* NaLiGa8 [C2/m, no. 12], (010) surface plane, 8.4 Å thin film: DFT (PBEsol) surface energy per unit area 0.67 J/m²
* wurtzite mercuric telluride [P6_3mc, no. 186], (10-10) surface plane, 15.9 Å thin film: r2SCAN meta-GGA mean distance to the closest neighbouring atom 2.807 Å, film thickness measured between the outermost atomic centers 13.87 Å, minimum distance between any two atoms 2.732 Å